{"compound": "ordered In0.5Ga1.5O3", "space_group": "Cm", "method": "r2SCAN+rVV10", "density [g/cm³]": 6.18, "energy above competing phases [meV/atom]": 28, "cohesive energy [eV/atom]": 4.95}
{"compound": "Cs5LaTe8", "space_group": "I-4", "method": "r2SCAN+rVV10", "density [g/cm³]": 4.63, "energy above competing phases [meV/atom]": 55, "cohesive energy [eV/atom]": 3.12}
{"compound": "Tl3SbTe3", "space_group": "P1", "method": "r2SCAN+rVV10", "density [g/cm³]": 7.67, "energy above competing phases [meV/atom]": 45, "cohesive energy [eV/atom]": 2.73}
{"compound": "PdRb2", "space_group": "Fm-3m", "method": "r2SCAN+rVV10", "density [g/cm³]": 3.61, "cohesive energy [eV/atom]": 1.88}
{"compound": "PtCuTe3", "space_group": "R3m", "method": "optB86b-vdW", "density [g/cm³]": 8.50, "energy above competing phases [meV/atom]": 32, "states at Fermi level [per eV per atom]": 0.38}
{"compound": "Al2Ba3Si2", "space_group": "Immm", "method": "r²SCAN", "density [g/cm³]": 3.91, "energy above competing phases [meV/atom]": -21, "cohesive energy [eV/atom]": 3.69, "states at Fermi level [per eV per atom]": 0.39}
{"compound": "AlScCO", "space_group": "P3m1", "method": "r²SCAN", "density [g/cm³]": 3.57}
{"compound": "SnHg3F6", "space_group": "R-3", "method": "rev-vdW-DF2", "density [g/cm³]": 7.59}
{"compound": "IrBa2H5", "space_group": "I4mm", "method": "r2SCAN+rVV10", "density [g/cm³]": 6.09, "energy above competing phases [meV/atom]": 4, "cohesive energy [eV/atom]": 3.63}
{"compound": "Bi3SICl2", "space_group": "C2/m", "method": "r2SCAN+rVV10", "density [g/cm³]": 6.20, "energy above competing phases [meV/atom]": 48, "cohesive energy [eV/atom]": 2.75}
{"compound": "ThHfN2", "space_group": "R-3m", "method": "r²SCAN", "density [g/cm³]": 12.95, "energy above competing phases [meV/atom]": 22, "cohesive energy [eV/atom]": 7.27, "states at Fermi level [per eV per atom]": 0.26}
{"compound": "InZrS2", "space_group": "P-3m1", "method": "r²SCAN", "density [g/cm³]": 4.80, "energy above competing phases [meV/atom]": 36, "cohesive energy [eV/atom]": 4.81, "states at Fermi level [per eV per atom]": 0.42}
{"compound": "Si2As6O7", "space_group": "R-3", "method": "r²SCAN", "density [g/cm³]": 3.03, "energy above competing phases [meV/atom]": 228, "cohesive energy [eV/atom]": 4.50}
{"compound": "KBr3", "space_group": "R-3m", "method": "r2SCAN+rVV10", "density [g/cm³]": 3.65, "energy above competing phases [meV/atom]": 55, "cohesive energy [eV/atom]": 2.32}
{"compound": "AlY2Si3", "space_group": "P6/mmm", "method": "GGA-PBEsol", "density [g/cm³]": 4.20, "states at Fermi level [per eV per atom]": 0.58}
{"compound": "WP", "space_group": "P63/mmc", "method": "r²SCAN", "density [g/cm³]": 12.35, "cohesive energy [eV/atom]": 6.02, "states at Fermi level [per eV per atom]": 0.354, "measured": "WP (Pnma): density = 12.4 g/cm³"}
{"compound": "PtBaRa7", "space_group": "I4mm", "method": "r²SCAN", "density [g/cm³]": 5.38, "energy above competing phases [meV/atom]": 6, "cohesive energy [eV/atom]": 2.24, "states at Fermi level [per eV per atom]": 0.53}
{"compound": "YAu8", "space_group": "I4/mmm", "method": "r²SCAN", "density [g/cm³]": 16.55, "energy above competing phases [meV/atom]": 62, "cohesive energy [eV/atom]": 3.79, "states at Fermi level [per eV per atom]": 0.32}
{"compound": "BiAlO4", "space_group": "I41md", "method": "r²SCAN", "density [g/cm³]": 7.39, "energy above competing phases [meV/atom]": 97, "cohesive energy [eV/atom]": 4.72}
{"compound": "KAlS2O8", "space_group": "P-3", "method": "r²SCAN", "density [g/cm³]": 2.78, "energy above competing phases [meV/atom]": -34, "cohesive energy [eV/atom]": 4.82, "measured": "KAlS2O8 (anhydrous alum, trigonal P321): density = 2.796 g/cm³"}
{"compound": "Sr3P14", "space_group": "P21/c", "method": "r2SCAN+rVV10", "density [g/cm³]": 2.95, "energy above competing phases [meV/atom]": 11, "cohesive energy [eV/atom]": 3.83}
{"compound": "Ga2Pd2Ca", "space_group": "I4/mmm", "method": "GGA-PBE", "density [g/cm³]": 6.76, "energy above competing phases [meV/atom]": -7, "cohesive energy [eV/atom]": 3.63, "states at Fermi level [per eV per atom]": 0.50}
{"compound": "SnTiSrBaO6", "space_group": "F-43m", "method": "r2SCAN+rVV10", "density [g/cm³]": 6.26, "energy above competing phases [meV/atom]": 19, "cohesive energy [eV/atom]": 5.99}
{"compound": "CsCl-type RuZr", "method": "r²SCAN", "density [g/cm³]": 9.22, "energy above competing phases [meV/atom]": -218, "cohesive energy [eV/atom]": 6.71, "states at Fermi level [per eV per atom]": 0.23}
{"compound": "ScS2CN", "space_group": "Pmmn", "method": "r2SCAN+rVV10", "density [g/cm³]": 2.00, "cohesive energy [eV/atom]": 5.51}
{"compound": "antifluorite PbMg2", "method": "r²SCAN", "density [g/cm³]": 5.34, "energy above competing phases [meV/atom]": -50, "cohesive energy [eV/atom]": 2.25, "measured": "density = 5.1 g/cm³ (antifluorite)"}
{"compound": "Au2K5AsO4", "space_group": "P-42m", "method": "r2SCAN+rVV10", "density [g/cm³]": 4.40, "energy above competing phases [meV/atom]": 106, "cohesive energy [eV/atom]": 3.50}
{"compound": "In4RbBr5", "space_group": "P4", "method": "r2SCAN+rVV10", "density [g/cm³]": 4.97, "energy above competing phases [meV/atom]": 45, "cohesive energy [eV/atom]": 2.83}
{"compound": "NbNaN2", "space_group": "R-3m", "method": "r²SCAN", "density [g/cm³]": 4.98, "energy above competing phases [meV/atom]": -142}
{"compound": "ZrCl2", "space_group": "P63/mmc", "method": "r2SCAN+D4", "density [g/cm³]": 4.10, "energy above competing phases [meV/atom]": -95}
{"compound": "Mo3Hg2Te3", "space_group": "P-6m2", "method": "r2SCAN+rVV10", "density [g/cm³]": 8.03, "energy above competing phases [meV/atom]": 84, "cohesive energy [eV/atom]": 3.48, "states at Fermi level [per eV per atom]": 0.59}
{"compound": "Na2S2", "space_group": "P21/c", "method": "r²SCAN", "density [g/cm³]": 1.90, "energy above competing phases [meV/atom]": 38, "cohesive energy [eV/atom]": 2.98, "measured": "Na2S2 (α, Na2O2 type, P-62m): density = 2.01 g/cm³"}